DFT results

[HSE06] NbV3O8 (Pm, no. 6) (remark: doubtful: it includes the strain energy of another functional's geometry): alloy formation enthalpy from the Pnma parent compounds VO2 and NbO2 = -99.36 meV atom⁻¹
[r2SCAN+rVV10] Fe2P2O7 (P21/c), (010) surface, 14.7 Å film: surface energy σ = 0.8 J/m²
[PET-MAD-S 1.6 (machine-learned potential)] TiW (Pmmn), neutral Ti vacancy (next to 8 Ti and 6 W), 32-atom cell, Ti-rich: ΔE_f = 2.8 eV
[r2SCAN] TaMnGa2 (P4/mmm), neutral Ga vacancy, 32-atom cell, from the pure elements: ΔE_f = 1.9 eV
[r2SCAN] Sr2NiGe2 (C2/m): D(E) averaged from about 0.4 eV below to about 0.4 eV above E_F = 0.580 states/eV per atom
[MACE-MPA-0 (machine-learned potential)] BaHg2 (110) surface (Imma, no. 74), 6.5 Å film: surface energy σ = 0.4 J/m²
[PBEsol] YScCS (11-20) surface (R3m, no. 160), 3.6 Å film: CBM depth below vacuum = 2.1 eV
[r2SCAN] Co2RhPd12 (C2/m): volume = 14 Å^3/atom
[r2SCAN-L] Zr5Pb3O (P63/mcm, no. 193): D(E) averaged from about 0.4 eV below to about 0.4 eV above E_F = 0.554 states/eV per atom
[rVV10] Sn2Te3 (R-3m, no. 166), neutral interstitial H (H_i), 35-atom cell, Sn-rich: ΔE_f = 0.6 eV
[PBEsol] PbGe2F6 (C2/m), (010) surface, 13.9 Å film: surface energy σ = 0.0 J/m²
[HSE06] CoPd, (10-10) film, about 9 Å thick ({211} on the underlying cubic axes), with Pt for the outermost Pd: calculated E_g = 0.0 eV
[HSE06+D3(BJ)] monoclinic VTe2 (C2/m), sheet, 2 layers: D(E) averaged from about 0.2 eV below to about 0.2 eV above E_F = 0.267 states/eV per atom, spin polarization P close to the Fermi level = 11.76 %, largest local spin magnetic moment μ_spin = 2.078 Bohr magnetons
[BEEF-vdW] Pd4SiP (Fddd): D(E) averaged from about 0.4 eV below to about 0.4 eV above E_F = 0.578 states/eV per atom
[r2SCAN] InHf2Zr3N4 (C2/m): calculated E_g = 0.0 eV
[r2SCAN+rVV10] Ru2Si (001) surface (C2/m, no. 12), 16.2 Å film (remark: doubtful: it includes the strain energy of another functional's geometry): surface energy σ = 3.0 J/m²
[PBEsol] Ca2RuCuZn6 (C2/m): volume = 19 Å^3/atom
[HSE06] ordered In0.25Ga0.75As0.625Sb0.375 (P3m1, no. 156), Sn substituting for Sb (Sn_Sb) (next to 1 Ga and 3 In), 1 in 9: calculated HOMO-LUMO gap = 0.000 eV
[r2SCAN] HfZrCoNi (Amm2), (110) surface, 7.6 Å film: average distance from each atom to its closest neighbor = 2.543 Å, slab thickness d between the centres of the outermost atoms = 6.085 Å, shortest interatomic distance = 2.459 Å
[MACE-MPA-0 (machine-learned potential)] YCu2O4 (I41/a, no. 88): formation energy from the elements = -1.8 eV/atom
[PBEsol] KCl2 (001) surface (C2/m, no. 12), 8.8 Å film: CBM depth below vacuum = 4.5 eV
[HSE06] Ti5FeN6 (C2/m, no. 12) (remark: not the ground state; doubtful: it includes the strain energy of another functional's geometry): formation energy from the elements = -1.6 eV/atom
[HSE06] Ca3GaO (Pm-3m, no. 221), Si substituting for Ga (Si_Ga), 1 in 7: substitution energy E_sub = -0.6 eV
[PBEsol] Co2Cu2Al (R-3m, no. 166): lattice parameter along the a axis = 2.554 Å, cell length c = 29.71 Å, ρ_calc = 8.068 g cm⁻³, average distance from each atom to its closest neighbor = 2.452 Å, shortest interatomic distance = 2.420 Å